Calculated properties

crystal, symmetry, method, result, measured
monoclinic SnAu2ZnTe3S, No. 8, r2SCAN+rVV10, theoretical density 7.23 g/cc; energy relative to competing phases 191 meV atom⁻¹; E_coh per atom 3.08 eV per atom; Fermi-level density of states 0.02 per eV per atom, -
orthorhombic BeV20Si4C7, No. 35, r²SCAN, theoretical density 5.93 g/cc; energy relative to competing phases 7 meV atom⁻¹; E_coh per atom 5.88 eV per atom; Fermi-level density of states 0.37 per eV per atom, -
monoclinic Mg3Ba2Si4, No. 12, r²SCAN, theoretical density 3.50 g/cc; energy relative to competing phases -3 meV atom⁻¹; E_coh per atom 3.51 eV per atom; Fermi-level density of states 0.17 per eV per atom, -
orthorhombic NbSr2O4Cl, No. 57, r²SCAN, theoretical density 4.05 g/cc; energy relative to competing phases 20 meV atom⁻¹; E_coh per atom 5.96 eV per atom, -
monoclinic Zr3ON, No. 12, r²SCAN, theoretical density 6.98 g/cc; energy relative to competing phases 122 meV atom⁻¹; E_coh per atom 6.81 eV per atom; Fermi-level density of states 0.43 per eV per atom, -
PtSe, P42/mmc, r²SCAN, theoretical density 10.51 g/cc; energy relative to competing phases 17 meV atom⁻¹; E_coh per atom 4.48 eV per atom, -
spinel MnLu2S4, -, r²SCAN, theoretical density 5.44 g/cc; energy relative to competing phases -5 meV atom⁻¹; E_coh per atom 5.35 eV per atom, density = 5.44 g/cm³ (spinel)
GdNi4In, F-43m, r²SCAN, theoretical density 9.77 g/cc; energy relative to competing phases -10 meV atom⁻¹; E_coh per atom 4.51 eV per atom; Fermi-level density of states 0.65 per eV per atom, -